When a film, in (101) orientation, of La1 Ru2 Sb2 (thickness ≈ 8 Å, indices referred to the ordered cell, As substituted for the outermost Sb) is calculated with r2SCAN (remark: doubtful), the workfunction is 4.5 eV. We ran HSE06 on the (010) surface of Ir3 Mg2 Zn3 in Amm2, orthorhombic (t_film = 11.8 Å) and found that its theoretical E_gap is 0.0 eV.